DFT results

According to revTPSS, Bi1 F6 Tl1 (space group R$\bar{3}$, no. 148) (remark: doubtful) has an electron band mass of 0.68 m_0.